Simulation summary

Calculations on ZnIn<sub>2</sub>Te<sub>4</sub>(100)/AlSb(100) with r²SCAN+rVV10 with HSE06 band edges yield a valence band lineup (ZnIn<sub>2</sub>Te<sub>4</sub> measured from AlSb) of -0.0381 eV and a conduction band lineup (ZnIn<sub>2</sub>Te<sub>4</sub> measured from AlSb) of -0.146 eV.
With r²SCAN+rVV10 with HSE06 band edges, we obtain for InGaSb<sub>2</sub>(100) [zincblende (110)]/GdScO<sub>3</sub>(100) (remark: 4f levels left out) a valence band lineup (InGaSb<sub>2</sub> measured from GdScO<sub>3</sub>) of 3.31 eV and a conduction band lineup (InGaSb<sub>2</sub> measured from GdScO<sub>3</sub>) of -2.86 eV.
Calculations on SiH on MoTeS with HSE06 with r²SCAN's spin-orbit shift yield a calculated E<sub>g</sub>(MoTeS) of 1.49 eV and a calculated E<sub>g</sub>(SiH) of 2.91 eV.
With r²SCAN+rVV10, we obtain for InSiTe<sub>3</sub>(0001)/HfS<sub>2</sub>(0001) a work of separation W<sub>sep</sub> of 0.238 J m⁻², a shortest interatomic distance across the interface of 3.59 Å and an interface dipole Δ of -0.127 eV.
When TiN (Fm-3m) is measured, the formation enthalpy is -336.6 kJ/mol (face-centred cubic, 298 K). Calculations on rock-salt TiN (Fm-3m) with r2SCAN meta-GGA yield an E<sub>f</sub> of -1.94 eV/atom.
Calculations on Pnma K2SO4(010) on F-43m NbFeSb(110) with r²SCAN+rVV10 yield a work of separation W<sub>sep</sub> of 0.793 J m⁻², a shortest interatomic distance across the interface of 2.16 Å and an interface dipole Δ of -1.53 eV.
With r²SCAN+rVV10, we obtain for Y<sub>2</sub>C(0001)/TiC(100), fit 2 a work of separation W<sub>sep</sub> of 2.63 J m⁻², a shortest interatomic distance across the interface of 2.54 Å and a work function of Y<sub>2</sub>C minus that of TiC of -0.505 eV.
With r²SCAN+rVV10, we obtain for MoC(10-11)/Sb<sub>2</sub>S<sub>3</sub>(100) a shortest interatomic distance across the interface of 2.20 Å and an interface dipole Δ of -0.891 eV.